Calculated properties

At the DFT-r2SCAN level, Co substituting for Al at the Σ5 (310)[001] symmetric tilt grain boundary in CsCl-type IrAl (substituting on the most compressed Al site, one solute atom per 0.85 nm²) (remark: not checked against measurements) shows an E_seg vs. substitutional solute in bulk IrAl (E_seg < 0: segregation favored) of 0.66 eV.